Computed values

According to HSE06+D3(BJ), orthorhombic copper germanate in Pmma (remark: not the ground state) has a largest local spin magnetic moment μ_spin of 0.776 μ_B.
According to PBEsol+SOC, the sodium manganese tin iodide Na2MnSnI6 in R3 has a largest local spin magnetic moment μ_spin of 4.290 μ_B and a max. abs. orbital moment on a single atom of 0.030 μ_B.
According to PBEsol+SOC, ErPt5 in P6/mmm has a largest local spin magnetic moment μ_spin of 2.368 μ_B and a max. abs. orbital moment on a single atom of 3.356 μ_B.
According to PBEsol+U+SOC, the calcium molybdenum oxide CaMo2O4 in I4_1/amd has a largest local spin magnetic moment μ_spin of 2.526 μ_B and a max. abs. orbital moment on a single atom of 0.076 μ_B.
At the DFT-HSE06 level, the manganese vanadium oxide Mn2VO4 in C2/m (at the lattice parameters of Zn2VO4) shows a largest local spin magnetic moment μ_spin of 4.038 μ_B.
According to DFT-HSE06, stannite-type copper manganese tin selenide has a largest local spin magnetic moment μ_spin of 4.547 μ_B.
At the OFR2 level, the lithium iron zirconium oxide LiFeZr2O6 in R3 shows a largest local spin magnetic moment μ_spin of 3.998 μ_B.
According to revPBE0, F5Li2MoO in Cm has a largest local spin magnetic moment μ_spin of 0.939 μ_B.
According to DFT-HSE06, GdGaO3 (gadolinium orthogallate) in R-3c has a largest local spin magnetic moment μ_spin of 6.934 μ_B.